According to PET-OMat-S (machine-learned potential), cubic BiSnCu (P-43m) has a shear modulus (Hill average) of 9.29 GPa, a Young's modulus (Hill average) of 26.40 GPa, an elastic constant C11 of 88.67 GPa, an elastic constant C12 of 38.12 GPa, an elastic constant C44 of 4.03 GPa and a Poisson's ratio (Hill average) of 0.420. At the SevenNet-l3i5 (machine-learned potential) level, orthorhombic In₂AlN₂P (Imm2) shows a shear modulus (Hill average) of 36.85 GPa, a Young's modulus (Hill average) of 98.60 GPa, a Poisson's ratio (Hill average) of 0.338, a Vickers hardness (empirical estimate) of 5.565 GPa, a longitudinal speed of sound in a polycrystal of 5.409 km/s and a transverse speed of sound in a polycrystal of 2.678 km/s.